Calculations on the (010) surface of ScBi3Se6 in P21/m (8.0 Å film) with SOGGA yield a theoretical band gap of 0.91 eV.
Calculations on Li replacing Pd (Li_Pd) in PdZn7 in Fm-3m (on 1 of 4 sublattice sites) with MS1 (remark: doubtful: it includes the strain energy of another functional's geometry) yield a ΔE_sub of 0.84 eV.
Calculations on a neutral Cu-site vacancy (V_Cu) (site 1 of 2) in Cu3AlTe4 in I-42m (cell size N_atoms = 32) with HISS yield a N(E) within ~0.4 eV of E_F of 0.519 states/eV per atom.
Calculations on LaYPdCu in F-43m with optPBE-vdW yield a N(E) within ~0.4 eV of E_F of 0.801 states/eV per atom.
Calculations on a neutral Ir-site vacancy (V_Ir) in IrRh in R-3m (rhodium-rich, 32 atoms/cell) with DFT-PBEsol (remark: doubtful) yield a formation energy E_f of 1.91 eV.
Calculations on SrSiVBiO8 in P3 with DFT-HSE06 yield a V/N of 13.5 Å³/atom.
With DFT-HSE06, we obtain for a neutral Te-on-Cd antisite (Te_Cd) (site 4 of 4) in MgCd4Se2Te3 in Cm (cell size N_atoms = 30) an average outward movement of the atoms coordinating the defect site of 0.164 angstrom and a largest host-atom relaxation distance of 0.306 angstrom.
With PET-OMat-S (machine-learned potential), we obtain for RhCu3Pd2 in P4/mmm a V/N of 13.5 Å³/atom.
With DFT-PBEsol, we obtain for Mn replacing Cd (Mn_Cd) (site 1 of 6) in Cd8S5SeTe2 in Pmm2 (on 1 of 16 sublattice sites) a net spin magnetic moment per cell of 5 μ_B and a largest atomic spin magnetic moment of 4.111 μ_B.
With DFT (LDA), we obtain for BaSrRu2O6 in Imm2 a magnetic moment per atom of 0.23 Bohr magnetons per atom.
With optB88-vdW, we obtain for the (001) surface of Y4Ge2N in I4/mmm (d_slab = 15.1 Å) (remark: doubtful: it includes the strain energy of another functional's geometry) a surface energy per unit area of 0.95 J m⁻².
With DFT-HSE06, we obtain for CaMg6Zn6 in P6/mmm a N(E) within ~0.4 eV of E_F of 0.275 states/eV per atom.
With DFT-PBEsol, we obtain for Mg2ZnCdTeSe3 in Cm a formation energy of -0.79 eV per atom.
Calculations on Si replacing N (Si_N) (6-fold site) in wurtsalt ZnZrN2 (on 1 of 18 sublattice sites) with evGW@r²SCAN (remark: doubtful) yield a theoretical largest energy gap near the Fermi level of 1.066 eV.
With DFT (LDA), we obtain for Cs replacing Rb (Cs_Rb) in ordered Rb0.8K0.2F in I4/m (on 1 of 12 sublattice sites) (remark: doubtful: it includes the strain energy of another functional's geometry) a ΔE_sub of 0.10 eV.
Calculations on Ba2Ir2AlIn7 in P2/m with DFT-HSE06 yield a V/N of 24.8 Å³/atom.
With DFT (LDA), we obtain for an ultrathin sheet of nickel disulfide in P21/c (1 monolayer) an EA of 4.69 eV.
Calculations on the (10-10) surface of HfCoAl in P-62m (d_slab = 11.8 Å) with DFT-PBEsol yield a N(E) within ~0.2 eV of E_F of 0.843 states/eV per atom.
Calculations on a neutral Ta-site vacancy (V_Ta) (site 2 of 3) in Ta5Ru6Pt in C2/m (24 atoms per supercell, pure elements as reference) with LAK (remark: doubtful: it includes the strain energy of another functional's geometry) yield a formation energy E_f of 2.67 eV.
Calculations on Ba3LaSr4Zn2 in Amm2 with DFT-PBEsol yield a V/N of 42.6 Å³/atom.
Calculations on CuCd2AlS4 in I-4 with DFT-PBEsol (remark: doubtful: two programs disagree under PBEsol) yield a V/N of 21.2 Å³/atom.
With DFT-r2SCAN, we obtain for TaNb3As2P2 in Cm a crystal density of 8.351 g/cm^3, an average distance from each atom to its closest neighbor of 2.564 angstrom, a cell parameter a of 12.08 angstrom, a unit-cell edge length b of 3.392 angstrom, a c of 6.794 angstrom and a conventional-cell β of 106.4 °.
Calculations on a neutral O-site vacancy (V_O) in chromium oxide trifluoride in P41 (cell size N_atoms = 40) with DD-RSH-CAM yield a theoretical largest energy gap near the Fermi level of 6.988 eV, a theoretical ε(lowest unoccupied) − ε(highest occupied) of 6.988 eV, a net spin magnetic moment per cell of 10 μ_B and a largest atomic spin magnetic moment of 2.517 μ_B.
With DFT-r2SCAN, we obtain for the (110) surface of Co3Al2Si in P4/mmm (d_slab = 5.9 Å) a surface energy per unit area of 2.10 J m⁻².
Calculations on the (110) surface of Y3Cu in P4/mmm (d_slab = 9.8 Å) with DFT-HSE06 yield a WF of 2.80 eV.
With rVV10, we obtain for an ultrathin sheet of MnCo2Se6 in C2/m (1 monolayer) a cleaving energy of 0.58 J m⁻².
Calculations on the (010) surface of La6Co2N in C2/m (d_slab = 5.7 Å) with DFT-HSE06 yield a theoretical band gap of 0.00 eV.
Calculations on a neutral Ru-site vacancy (V_Ru) (8-fold site) in TiTaRu2 in Cmmm (24 atoms per supercell, pure elements as reference) with DFT-r2SCAN yield a formation energy E_f of 1.80 eV.
With DFT-r2SCAN, we obtain for Y3Ag2Si4 in C2/m a V/N of 20.2 Å³/atom.
Calculations on a neutral Ag-on-Pd antisite in ZrPdAg in P63/mmc (36-atom cell) with DFT-HSE06 yield a N(E) within ~0.4 eV of E_F of 0.593 states/eV per atom.
Calculations on the (001) surface of CaNi4Si6 in I-42m (12.6 Å film) with DFT (LDA) yield a WF of 4.39 eV.
Calculations on Cl replacing Se (Cl_Se) (site 1 of 2) in MgScSe2 in R3m (on 1 of 14 sublattice sites) with DFT-r2SCAN yield a ΔE_sub of 0.53 eV.